Computed values

r²SCAN+rVV10 gives α-MgCl2 [R-3m] (at 600 K) a lattice heat conductivity of 3.5 W/m·K, a k$_{L}$ (no isotope scattering) of 3.5 W/m·K, a lattice thermal conductivity κ$_{L}$ for 100 nm grains of 3.0 W/m·K, a thermal diffusivity α (lattice only) of 1.9 mm²/s, a constant-volume heat capacity of 1.83 MJ/(m³ K) and a heat-capacity-weighted anharmonic linewidth-to-frequency ratio in percent of 5.3.
r2SCAN predicts that tetragonal Na$_{4}$NpO$_{5}$ (sodium neptunium oxide) [I4/m] (300 K) has a κ$_{L}$ along a of 5.2 W/m·K, a LTC along the b-axis of 5.2 W/m·K and a κ$_{L}$ along c of 8.1 W/m·K.
r2SCAN gives monoclinic KNaSi$_{2}$O$_{5}$ [P2$_{1}$/c] (600 K) a lattice heat conductivity of 1.4 W/m·K, a k$_{L}$ (no isotope scattering) of 1.4 W/m·K, a lattice thermal conductivity κ$_{L}$ for 100 nm grains of 1.4 W/m·K, a thermal diffusivity α (lattice only) of 0.53 mm²/s, a constant-volume heat capacity of 2.69 MJ/(m³ K) and a heat-capacity-weighted anharmonic linewidth-to-frequency ratio in percent of 6.6.
r2SCAN predicts that Hf3ZrO8 [P1] (at 600 K) has a κ$_{L}$ along a of 4.4 W/m·K, a LTC along the b-axis of 5.1 W/m·K and a κ$_{L}$ along c of 4.7 W/m·K.
r2SCAN gives orthorhombic Gd$_{2}$ZrO$_{5}$ (gadolinium zirconium oxide) [Cmcm] (600 K) a κ$_{L}$ along a of 4.8 W/m·K, a LTC along the b-axis of 3.3 W/m·K and a κ$_{L}$ along c of 5.2 W/m·K.
r2SCAN predicts that tetragonal Eu$_{2}$BrClF$_{2}$ [P4mm] (300 K) has a κ$_{L}$ along a of 2.5 W/m·K, a LTC along the b-axis of 2.5 W/m·K and a κ$_{L}$ along c of 1.2 W/m·K.
r²SCAN+rVV10 predicts that tetragonal Al$_{2}$SeS$_{2}$ [I4$_{1}$md] (600 K) has a lattice heat conductivity of 2.4 W/m·K, a k$_{L}$ (no isotope scattering) of 2.5 W/m·K, a lattice thermal conductivity κ$_{L}$ for 100 nm grains of 1.6 W/m·K, a thermal diffusivity α (lattice only) of 1.5 mm²/s, a constant-volume heat capacity of 1.65 MJ/(m³ K) and a heat-capacity-weighted anharmonic linewidth-to-frequency ratio in percent of 2.8.
r2SCAN gives monoclinic Y$_{5}$Ru$_{2}$O$_{12}$ (yttrium ruthenium oxide) [C2/m] (300 K) a lattice heat conductivity of 11 W/m·K, a k$_{L}$ (no isotope scattering) of 11 W/m·K, a lattice thermal conductivity κ$_{L}$ for 100 nm grains of 6.0 W/m·K, a thermal diffusivity α (lattice only) of 4.3 mm²/s, a constant-volume heat capacity of 2.47 MJ/(m³ K) and a heat-capacity-weighted anharmonic linewidth-to-frequency ratio in percent of 1.4.
r²SCAN+U predicts that MgFeSiO$_{4}$ olivine (300 K) has a lattice heat conductivity of 7.0 W/m·K, a k$_{L}$ (no isotope scattering) of 7.1 W/m·K, a lattice thermal conductivity κ$_{L}$ for 100 nm grains of 5.2 W/m·K, a thermal diffusivity α (lattice only) of 2.6 mm²/s, a constant-volume heat capacity of 2.69 MJ/(m³ K) and a heat-capacity-weighted anharmonic linewidth-to-frequency ratio in percent of 1.7.
r2SCAN predicts that skutterudite Sn$_{3}$Ir$_{2}$Se$_{3}$ [R$\bar{3}$] (300 K) has a κ$_{L}$ along a of 7.3 W/m·K, a LTC along the b-axis of 7.3 W/m·K and a κ$_{L}$ along c of 8.0 W/m·K.
r2SCAN predicts that potassium electro-sodalite (K$_{4}$Al$_{3}$Si$_{3}$O$_{12}$) (600 K) (remark: metallic, and in good metals electrons carry most of the heat; the lattice part leaves out scattering by electrons, so may be too high) has a lattice heat conductivity of 1.4 W/m·K, a k$_{L}$ (no isotope scattering) of 1.4 W/m·K, a lattice thermal conductivity κ$_{L}$ for 100 nm grains of 1.3 W/m·K, a thermal diffusivity α (lattice only) of 0.70 mm²/s, a constant-volume heat capacity of 2.02 MJ/(m³ K) and a heat-capacity-weighted anharmonic linewidth-to-frequency ratio in percent of 7.0.
r2SCAN gives tetragonal Ta$_{2}$NiRuSn$_{2}$ intermetallic [I$\bar{4}$2d] (600 K) a κ$_{L}$ along a of 6.4 W/m·K, a LTC along the b-axis of 6.4 W/m·K and a κ$_{L}$ along c of 5.9 W/m·K.
r2SCAN gives monoclinic YScO$_{2}$Te [P2$_{1}$/m] (300 K) a lattice heat conductivity of 6.4 W/m·K, a k$_{L}$ (no isotope scattering) of 6.5 W/m·K, a lattice thermal conductivity κ$_{L}$ for 100 nm grains of 4.4 W/m·K, a thermal diffusivity α (lattice only) of 3.5 mm²/s, a constant-volume heat capacity of 1.86 MJ/(m³ K) and a heat-capacity-weighted anharmonic linewidth-to-frequency ratio in percent of 1.6.
r2SCAN predicts that α-P$_{3}$N$_{5}$ [C2/c] (600 K) has a lattice heat conductivity of 4.9 W/m·K, a k$_{L}$ (no isotope scattering) of 4.9 W/m·K, a lattice thermal conductivity κ$_{L}$ for 100 nm grains of 4.5 W/m·K, a thermal diffusivity α (lattice only) of 1.8 mm²/s, a constant-volume heat capacity of 2.69 MJ/(m³ K) and a heat-capacity-weighted anharmonic linewidth-to-frequency ratio in percent of 3.9.
r²SCAN+U predicts that rhombohedral Mg$_{2}$MnHfO$_{6}$ (magnesium manganese hafnium oxide) [R3] (300 K) has a κ$_{L}$ along a of 9.5 W/m·K, a LTC along the b-axis of 9.5 W/m·K and a κ$_{L}$ along c of 9.8 W/m·K.
r²SCAN+rVV10 gives orthorhombic Ba$_{2}$MgZrS$_{5}$ (barium magnesium zirconium sulfide) [Cmc2$_{1}$] (300 K) a lattice heat conductivity of 1.5 W/m·K, a k$_{L}$ (no isotope scattering) of 1.6 W/m·K, a lattice thermal conductivity κ$_{L}$ for 100 nm grains of 1.2 W/m·K, a thermal diffusivity α (lattice only) of 1.0 mm²/s, a constant-volume heat capacity of 1.51 MJ/(m³ K) and a heat-capacity-weighted anharmonic linewidth-to-frequency ratio in percent of 3.6.